DFT results

With HISS, we obtain for orthorhombic BaF4H2O2Te(100) surface [#31] (4.1 Å thick layer) an ionization energy of 8.24 eV.

Calculations on a sheet of InGaSe2 [P3m1] (2 layers) with vdW-DF-cx yield an ionization energy of 5.77 eV.

With MS-PBEl, we obtain for a sheet of InSbSTe2 [Pm] (1 layer) (remark: doubtful) an ionization energy of 5.32 eV.

With PBEsol, we obtain for the (11-20) surface of HgZn2Se2Te [P3m1] (4.2 Å film) an ionization energy of 5.52 eV.